[r2SCAN] Σ19 (331)[1-10] symmetrical tilt grain boundary in body-centered cubic tungsten (remark: not checked against measurements): work of separation (W_sep) = 4.85 J/m²